We ran HISS on the (11-20) surface of CoPt2Ni2Si4 (P3m1) (7.8 Å film) and found that its electron work function is 4.94 eV.